DFT-r2SCAN run on an O vacancy with added H near the interface of monoclinic HfO2(001) on amorphous SiO2, 0.8 Å into the monoclinic HfO2 from interface 2 (remark: one site in one model; the passivant doesn't stay bonded at the defect; includes a wider rearrangement of the stack; its depth differs with its charge; the same calculation in HSE06 missed its lab check) finished: ε(+3/+1) − E_VBM (monoclinic HfO₂) = 2.21 eV